Calculated properties

HSE06 on r2SCAN geometries run on amorphous-phase InGaZnO4, In atom (bonded to 6 O; 3.76 Å from the defect) at interstitial H (charge -1; as a hydroxyl; nearest metals Zn at 2.4 Å, Ga at 2.4 Å, Zn at 2.7 Å, In at 3.1 Å and In at 3.3 Å) (remark: such values missed their lab check, which had only other elements; a learned potential made the glass; metals trap two of the electrons, and in HSE06 such forms are almost never as stable as charge +1; includes a lasting rearrangement of the glass) finished: quadrupole coupling C_Q of ¹¹⁵In = -274 MHz
LAK on r2SCAN geometries run on amorphous In-Zn oxide (In:Zn = 1:2), In atom (bonded to 6 O at 2.11 to 2.25 Å), defect-free, quenched sample 1 (remark: such values missed their lab check, which had only other elements; a learned potential made the glass) finished: quadrupole coupling C_Q of ¹¹⁵In = -170 MHz
LAK on r2SCAN geometries run on amorphous In-Ga-Zn oxide (In:Ga:Zn = 4:1:1), In atom (bonded to 5 O at 2.03 to 2.22 Å), defect-free, quenched sample 3 (remark: such values missed their lab check, which had only other elements; a learned potential made the glass) finished: quadrupole coupling C_Q of ¹¹⁵In = 140 MHz
r2SCAN meta-GGA run on amorphous In-Ga-Zn oxide (In:Ga:Zn = 2:1:1), In atom (bonded to 7 O; to 6 O without the defect; 3.56 Å from the defect) at an O vacancy holding one H (charge -1; as H on metal; the missing O was bonded to 3 In and 1 Ga; nearest metals In at 1.8 Å, In at 2.4 Å, Ga at 2.6 Å, In at 3.5 Å and In at 3.6 Å) (remark: such values missed their lab check, which had only other elements; a learned potential made the glass; it may ionize in a larger cell; metals trap two of the electrons, and in HSE06 such forms are almost never as stable as charge +1; includes a lasting rearrangement of the glass) finished: quadrupole coupling C_Q of ¹¹⁵In = 101 MHz, field-gradient asymmetry η = 0.62
LAK on r2SCAN geometries run on amorphous oxide of In and Ga in the atomic ratio 3:1, In atom (bonded to 6 O; to 7 O without the defect; 3.61 Å from the defect) at an O vacancy holding one H (charge -1; as H on metal; the missing O was bonded to 1 In and 2 Ga; nearest metals Ga at 1.8 Å, In at 2.0 Å, Ga at 2.7 Å, Ga at 3.0 Å and Ga at 3.5 Å) (remark: such values missed their lab check, which had only other elements; a learned potential made the glass; it may ionize in a larger cell; metals trap two of the electrons, and in HSE06 such forms are almost never as stable as charge +1) finished: quadrupole coupling C_Q of ¹¹⁵In = -116 MHz
r2SCAN with semicore states run on amorphous mixed oxide of indium, gallium and zinc in the atomic proportions 3:1:2, In atom (bonded to 5 O at 2.09 to 2.25 Å), quenched structure 5, no defects (remark: such values missed their lab check, which had only other elements; a learned potential made the glass) finished: quadrupole coupling C_Q of ¹¹⁵In = 196 MHz
LAK on r2SCAN geometries run on amorphous mixed oxide of indium, gallium and zinc in the atomic proportions 3:1:1, In atom (bonded to 5 O; to 6 O without the defect; 3.81 Å from the defect) at an O vacancy (charge +2; the missing O was bonded to 3 In and 1 Ga; nearest metals Ga at 2.1 Å, In at 2.5 Å, In at 2.5 Å, In at 2.7 Å and In at 3.3 Å) (remark: such values missed their lab check, which had only other elements; a learned potential made the glass) finished: quadrupole coupling C_Q of ¹¹⁵In = 234 MHz
r2SCAN meta-GGA run on amorphous mixed oxide of indium, gallium and zinc in the atomic proportions 2:2:1, In atom (bonded to 6 O at 2.09 to 2.33 Å), quenched structure 3, no defects (remark: such values missed their lab check, which had only other elements; a learned potential made the glass) finished: quadrupole coupling C_Q of ¹¹⁵In = -149 MHz, field-gradient asymmetry η = 0.73